DFT results

zinc-blende GeSi, substitutional tungsten impurity at the silicon site, ordered configuration, charge state 0, spin S = 2/2
functional: PBEsol (partly with r2SCAN force constants) + T-matrix and Boltzmann transport
remark: the same calculation in r2SCAN missed its lab check; leaves out scattering by the defect's spin or reorientation; from a small supercell, whose images affect the defect strongly; the real, disordered material conducts heat much less well
300 K lattice thermal conductivity at a defect density of 1E17 cm-3: 106 W m-1 K-1
κL at room temperature with 1 × 10¹⁸ defects/cm³: 94.8 W m-1 K-1
phononic thermal conductivity at room temperature with 1 × 10¹⁹ defects per cubic centimetre: 68.1 W m-1 K-1
lattice thermal conductivity at room temperature for a defect concentration of 1 × 10²⁰ cm⁻³: 32.9 W m-1 K-1
kL (300 K, defect conc. 1e21 cm⁻³): 11.5 W m-1 K-1

alpha-aluminium oxide, magnesium interstitial, q = +2, without phonon-carrier scattering, orientational average
functional: r2SCAN + T-matrix and Boltzmann transport
remark: this method missed its lab check on dopants that give free carriers; the defect's scattering is probably a little low
300 K lattice thermal conductivity at a defect density of 1E17 cm-3: 39.5 W m-1 K-1
κL at room temperature with 1 × 10¹⁸ defects/cm³: 39.4 W m-1 K-1
phononic thermal conductivity at room temperature with 1 × 10¹⁹ defects per cubic centimetre: 38.5 W m-1 K-1
lattice thermal conductivity at room temperature for a defect concentration of 1 × 10²⁰ cm⁻³: 32.4 W m-1 K-1
kL (300 K, defect conc. 1e21 cm⁻³): 19.1 W m-1 K-1